DFT results

According to vdW-DF-cx, Ir₆NbTi₅ in Immm (remark: doubtful: it includes the strain energy of another functional's geometry) has an enthalpy of formation of -0.88 eV per atom.
According to SevenNet-0 (machine-learned potential), BiCs₂F₆ in Fm3̄m has an enthalpy of formation of -2.47 eV per atom.
At the GGA-PBEsol level, AgBTi in P3̄m1 shows an enthalpy of formation of -0.54 eV per atom.
According to r2SCAN+rVV10, Bi₂S₄Sr in Cmcm (remark: doubtful: it includes the strain energy of another functional's geometry) has an enthalpy of formation of -1.07 eV per atom.
According to SG4, Ag₂AlCu₂ in Imm2 (remark: doubtful: it includes the strain energy of another functional's geometry) has an enthalpy of formation of -0.03 eV per atom.
According to GGA-PBEsol, ordered Sr₀.₈Ba₀.₂S in I4/m has an enthalpy of formation of -2.17 eV per atom.
According to SevenNet-l3i5 (machine-learned potential), NiSn4 in P3121 has an enthalpy of formation of -0.08 eV per atom.
According to r²SCAN, Hf₂O₉Pb₃Zr in Cm has an enthalpy of formation of -2.83 eV per atom.
According to AM05, LaAgPb in P63mc has an enthalpy of formation of -0.49 eV per atom.
At the rev-vdW-DF2 level, CMgTi₂ in R3m (remark: doubtful: it includes the strain energy of another functional's geometry) shows an enthalpy of formation of -0.50 eV per atom.
According to HSE, Cs₂I₆Mn in Fm3̄m (remark: doubtful: it includes the strain energy of another functional's geometry) has an enthalpy of formation of -1.07 eV per atom.
At the r2SCAN+rVV10 level, CaMgMn₄O₁₀ in Amm2 (remark: not the ground state; doubtful: it includes the strain energy of another functional's geometry) shows an enthalpy of formation of -2.08 eV per atom.